Calculated properties

Calculations on a Be substitutional on In next to a P vacancy defect in cubic InP (F-43m) (charge +2, atom: P with 1 Be at 2.14 Å and 3 In at 2.57 to 2.59 Å, 2.1 Å from the defect) with HSE06 ΔSCF on r2SCAN geometries (remark: such values missed their lab check, which had only other elements; one k-point can split like atoms by about 0.3 eV) yield a ΔEB(P 2p) relative to the perfect crystal of 0.36 eV.